Calculated properties

Task: estimate the ωB97X-D3(BJ) result for gaseous V(tBu)Cl3 (name: (tert-butyl)trichlorovanadium).
Answer: net atomic charge of vanadium in the Hirshfeld scheme 0.31 e, Hirshfeld charge of the tBu ligand 0.19 e, least positive Hirshfeld partial charge among the chlorine atoms -0.18 e, Hirshfeld charge of the most positive chlorine atom -0.15 e, integrated spin density on the V atom (Hirshfeld partitioning) 1.01 and stockholder spin population of the tert-butyl ligand -0.09